DFT results

Compound; Symmetry; Case; Theory; Remark; Result
La1 P2 Pd2 Sr1; No. 164; -; WC; -; density of states N(E) averaged over approximately EF ± 0.2 eV 0.242 states/eV per atom
Mg1 N1 Y3; No. 221; +3% biaxial strain in the (001) plane, other dimensions held; optB86b-vdW; doubtful: the average over energy may be far from the value at the Fermi level itself, and can even change the other way; density of states N(E) averaged over approximately EF ± 0.2 eV 1.053 states/eV per atom
Pt2 S3 Se3 Zr1; No. 156; at 2 GPa; optB86b-vdW; -; density of states N(E) averaged over approximately EF ± 0.2 eV 0.135 states/eV per atom
SnPbGe2Te6; P312; +1% biaxial strain in the (0001) plane, other dimensions held; HSE12s+SOC; -; density of states N(E) averaged over approximately EF ± 0.2 eV 0.210 states/eV per atom
Al2 Cu1 Zr1; No. 63; -; HSE06 hybrid DFT; -; density of states N(E) averaged over approximately EF ± 0.2 eV 0.493 states/eV per atom
Co5Al3; Im-3m; -; r2SCAN meta-GGA; -; "density of states N(E) averaged over approximately EF ± 0.2 eV 0.242 states/eV per atom; DOS spin polarization near EF 66.65 %; max. atomic spin moment ms 2.196 Bohr magnetons"
Sc2IrCu; Fm-3m; +2.4% biaxial strain in the (110) plane, other dimensions held; HSE06 hybrid DFT; -; "density of states N(E) averaged over approximately EF ± 0.2 eV 0.469 states/eV per atom; mean carrier speed at the Fermi energy 5.558 10⁵ m/s; energy relative to the unstrained structure 16.97 meV atom⁻¹; direction-averaged in-plane stress σip (positive for tension) 6.288 GPa"
Nb1 Pt2 Zn1; No. 123; -; HSE06 hybrid DFT; -; "density of states N(E) averaged over approximately EF ± 0.2 eV 0.254 states/eV per atom; VRH shear modulus G 102.1 GPa; Young's modulus (Voigt–Reuss–Hill average) 264.1 GPa; second-order elastic constant C11 391.9 GPa; second-order elastic constant C12 96.86 GPa; second-order elastic constant C13 163.9 GPa"